DFT (PBE) predicts that CsRbFe4As4 [Cmmm] (-2.4% biaxial strain in the (100) plane) has a largest Cs–ligand distance in the first coordination shell of 3.735 Å and a (100) out-of-plane strain of 1.334 %.

DFT (PBEsol) predicts that trigonal Cs3Bi2Br9 (ε_[1-100] = +4.5%, uniaxial) (remark: doubtful) has a largest Cs–ligand distance in the first coordination shell of 4.184 Å.

DFT (r2SCAN) gives CsCu2Br3 [#63] a largest Cs–ligand distance in the first coordination shell of 3.842 Å.

DFT (r2SCAN) gives CsCu2I3 [Cmcm] (+2.25% biaxial strain in the (010) plane) a largest Cs–ligand distance in the first coordination shell of 4.125 Å.